First-principles data

compound, symmetry, case, functional, ⟨d(C–N)⟩ over 3 N neighbors of the defect C [angstrom], total spin magnetic moment [μ_B]
β-Si3N4, P63/m, "C on Si's site next to Ge on Si's site, charge +1, C1 symmetry", DFT-r2SCAN, 1.392, 1